At the HSE06 level, Mo2ZnCaO8 in I-4 (remark: doubtful: it includes the strain energy of another functional's geometry) shows an energy relative to the composition-weighted average of CaMoO4 and ZnMoO4 in their I41/a forms of 32.30 meV per atom.
According to rVV10, TiTeSe2S2 in P-1 (biaxial ε∥ = +2.4%, (100) plane) has an E_strained − E_unstrained of 6.474 meV per atom and an average in-plane stress (tensile positive) of 1.681 GPa.
At the AM05 level, Sc2HfPt3 in Immm shows a computed bandgap energy of 0.0 eV.
At the r²SCAN level, W3Te4 in P63/m (uniaxial strain ∥ [1-100]: +3%, transverse dimensions constant) shows an average nearest-neighbor distance of 2.738 angstrom, a shortest Te–X distance (X in the first shell) of 2.725 angstrom and a largest Te–ligand distance in the first coordination shell of 3.274 angstrom.
At the r²SCAN level, ZrHf3N2S2 in P3m1 shows an electrical resistivity at 300 K of 33 μΩ cm.
According to HSE12s, Cu2LaMg in Fm-3m (biaxial ε∥ = +3.6%, (111) plane) has a computed bandgap energy of 0.0 eV.
At the r2SCAN-L level, AuCs3I2 in I4/mmm shows a direction-averaged hole mass mh (harmonic mean) of 1.458 m_e.
According to PET-OMat-S (machine-learned potential), TiRuNiAl in F-43m (remark: without LO-TO splitting) has a highest Γ-point phonon frequency of 314 cm⁻¹.
At the r²SCAN level, Mo3W5 in Pmm2 shows an electrical resistivity at 300 K of 16 μΩ cm.
At the r²SCAN level, WZrTa2C2 in P3m1 (remark: doubtful) shows a phonon-limited in-plane resistivity ρab at 300 K of 34.08 μΩ cm, a phonon-induced electrical resistivity in the c direction at 300 K of 57.21 μΩ cm, an electron-phonon interaction constant lambda of 0.131 and an electron mean free path λ (300 K) of 16.78 nm.
At the MACE-MPA-0 (machine-learned potential) level, Tl2AgKO2 in Cm shows a formation enthalpy of -0.7 eV atom⁻¹.
According to HSE06, GaAuNi2 in P4/mmm (biaxial ε∥ = -2.4%, (001) plane) (remark: without LO-TO splitting) has a highest Γ-point phonon frequency of 247 cm⁻¹.
At the GGA-PBEsol level, Zn4SeS2Te in I-4 (biaxial ε∥ = -1%, (100) plane) shows an E_strained − E_unstrained of 1.154 meV per atom and an average in-plane stress (tensile positive) of -0.851 GPa.
At the LDA level, Ag2SrS2 in P-3m1 shows a bulk elastic modulus of 74 GPa.
At the GGA-PBEsol level, L12 PtCo3 shows a magnetic moment of 1.4 μ_B/atom.
According to r²SCAN, Mg3PCl3 in Pm-3m has a Poisson's ratio from the Hill-averaged bulk and shear moduli of 0.222, a longitudinal wave speed cL in a polycrystal of 6.713 km/s, an isotropic aggregate VS of 4.013 km/s and a θD from elastic constants of 486.3 K.
At the PET-OMAD-S+D3(BJ) (machine-learned potential) level, SrCs2F4 in I4/mmm (remark: without LO-TO splitting) shows a highest Γ-point phonon frequency of 388 cm⁻¹.
According to vdW-DF2, Mo2HfO8 in P-3m1 (remark: without LO-TO splitting) has a highest Γ-point phonon frequency of 955 cm⁻¹.
According to TASK, Ni3PtGe2Si2 in Amm2 has an average DOS within approximately ±0.2 eV of the Fermi level of 0.269 states/eV per atom.
According to GGA-PBEsol, NbRh2Cu in P4/mmm (remark: without LO-TO splitting) has a highest Γ-point phonon frequency of 232 cm⁻¹.
According to HSE06, 2H-SiC (-1.6% strain applied along the [1-100] axis) has a computed bandgap energy of 3.1 eV. In the lab, unstrained SiC (2H, P63mc) shows a band gap of 3.3 eV.
According to r²SCAN, Cd2SrRb2O4 in C2/m (in the unit cell of Rb2BaCd2O4) has a lowest zone-centre optic mode frequency (negative when imaginary) of 59.64 cm⁻¹, a mean electronic dielectric constant ε∞ of 3.478 and a mean long-wavelength refractive index of 1.865.
According to PBEsol+SOC, Mn3Pt2 in P4/mmm (-2% uniaxial strain along [100]) (remark: not the ground state; doubtful) has an average DOS within approximately ±0.2 eV of the Fermi level of 0.932 states/eV per atom, a largest atomic spin magnetic moment of 3.577 μB and a largest magnitude of the atomic orbital moment μL of 0.028 μB.
According to r²SCAN, Mg2Ge2PBiAs2 in C2 has a formation enthalpy of -0.2 eV atom⁻¹.
At the SOGGA level, AlCsTe2 in C2 shows a formation enthalpy of -0.7 eV atom⁻¹.
At the AK13 level, AlSc2N3 in Immm (uniaxial strain ∥ [010]: +3.6%, transverse dimensions constant) shows a computed lowest direct bandgap of 2.363 eV.
At the GGA-PBEsol level, TiPdP in P-62m (on the lattice of ScPdP) (remark: doubtful) shows an electrical resistivity at 300 K of 216 μΩ cm.
According to GGA-PBEsol, Cd2Si2P3Sb in C2 (remark: doubtful) has a mean electronic dielectric constant ε∞ of 12.89 and a mean long-wavelength refractive index of 3.591.
According to GGA-PBEsol, GaInTe2 in Pmn21 has a lowest zone-centre optic mode frequency (negative when imaginary) of 36.43 cm⁻¹.
According to PET-OMAD-S (machine-learned potential), LaPdZnPb2 in I-4m2 (remark: without LO-TO splitting) has a highest Γ-point phonon frequency of 148 cm⁻¹.
According to r²SCAN, NaK3Cs2H4F2 in C2 (+1.5% (001) biaxial strain, out-of-plane dimension fixed) has a lowest zone-centre optic mode frequency (negative when imaginary) of -44.77 cm⁻¹, a mean electronic dielectric constant ε∞ of 2.452 and a mean long-wavelength refractive index of 1.566.
According to PET-MAD-S 1.6 (machine-learned potential), B2AsSb in R3m (biaxial ε∥ = +1.6%, (0001) plane) has an average volume per atom of 16 A^3/atom.